Calculated properties

r2SCAN+rVV10 gives potassium dawsonite (KAl(CO3)(OH)2) a ρ of 2.58 g cm⁻³, a ΔE vs. competing phases of -13 meV/atom and a cohesive energy Ec of 5.16 eV atom⁻¹. r2SCAN meta-GGA predicts that Ni2HfO4 in I41/a has a ρ of 8.90 g cm⁻³, a ΔE vs. competing phases of 124 meV/atom and a cohesive energy Ec of 6.03 eV atom⁻¹. DFT (PBE) predicts that RbCoO2 in R-3m has a ρ of 5.93 g cm⁻³, a ΔE vs. competing phases of 221 meV/atom and a cohesive energy Ec of 4.00 eV atom⁻¹. In experiments on RbCoO2 (orthorhombic, Pbca), the density is 4.46 g/cm³ (powder, directly measured, not X-ray density). r2SCAN meta-GGA gives sodium tantalate in R3c a ρ of 7.07 g cm⁻³, a ΔE vs. competing phases of -54 meV/atom and a cohesive energy Ec of 6.41 eV atom⁻¹. When NaTaO3 (perovskite type, Pnma) is measured, the density is 7.119 g/cm³ (X-ray cell volume). r2SCAN meta-GGA predicts that Ta4Os2Ge3 in Amm2 has a ρ of 15.35 g cm⁻³, a cohesive energy Ec of 6.88 eV atom⁻¹ and a N(EF) of 0.58 per eV per atom. r2SCAN meta-GGA gives AcPdSb in F-43m a ρ of 8.73 g cm⁻³, a ΔE vs. competing phases of 98 meV/atom and a cohesive energy Ec of 4.55 eV atom⁻¹. r2SCAN+rVV10 predicts that 3R-Gd2CBr2 has a ρ of 6.64 g cm⁻³, a ΔE vs. competing phases of 14 meV/atom and a cohesive energy Ec of 5.31 eV atom⁻¹. r2SCAN meta-GGA predicts that K3LiIrO4 in C2/c has a ρ of 4.30 g cm⁻³, a ΔE vs. competing phases of -40 meV/atom and a cohesive energy Ec of 4.03 eV atom⁻¹.